DFT results

N diffusion along the coincidence interface of Mo(110) with bcc Ta(110), matched at 9:8 surface cells, rotated by 19.5°, Ta strained by 1.1% and 1.1%; RPBE (remark: the same calculation in r2SCAN missed its lab check; an idealized interface; metastable, as the host can rebuild around the defect; the defect probably lies lower away from the interface; an atom of the conductor has entered the other material); energy barrier for interstitial nitrogen migration parallel to [-111] 1.33 eV; energy barrier for interstitial nitrogen migration parallel to [1-12] 1.36 eV
N diffusion along the coincidence interface of Rh(111) with TiN(001), matched at 16:11 surface cells, rotated by 4.3°, TiN strained by 2.4% and -0.8%; r²SCAN (remark: this method missed its lab check; an idealized interface); energy barrier for interstitial nitrogen migration parallel to [-101] 1.21 eV; energy barrier for interstitial nitrogen migration parallel to [1-21] 1.21 eV